| Crystal | Space group | Method | Remark | Alloy formation enthalpy from the I-4 parent compounds Li2InAlSe4 and Li2InAlS4 [meV atom⁻¹] |
|---|---|---|---|---|
| Li2InAlSeS3 | P1 | HSE06 hybrid DFT | doubtful: it includes the strain energy of another functional's geometry | 3.256 |